First-principles data

InAl2Sb3 [Imm2] was studied in PET-OMat-S (machine-learned potential), where its E_form equals -0.13 eV atom⁻¹.

Within PET-OMat-S (machine-learned potential), monoclinic Ca3Hg2As4 [#12] is found to have an E_form of -0.68 eV atom⁻¹.

RaSrCaFeO6 [F-43m] was studied in r2SCAN+rVV10, where its E_form equals -2.40 eV atom⁻¹.

orthorhombic Mn3STe2 [#44] was studied in PBEsol (remark: not the ground state), where its E_form equals -0.01 eV atom⁻¹.

Within HSE06, triclinic K2SrZn2Se3S [#2] is found to have an E_form of -1.34 eV atom⁻¹.

Within optB88-vdW, trigonal Hf2CoCu3Al2 [#156] (remark: doubtful: it includes the strain energy of another functional's geometry) is found to have an E_form of -0.38 eV atom⁻¹.

Within LDA, orthorhombic NaCa2BiO5 [#71] (remark: doubtful: it includes the strain energy of another functional's geometry) is found to have an E_form of -2.01 eV atom⁻¹.

Within r2SCAN-L, orthorhombic V3CP [#63] (remark: doubtful: it includes the strain energy of another functional's geometry) is found to have an E_form of -0.74 eV atom⁻¹.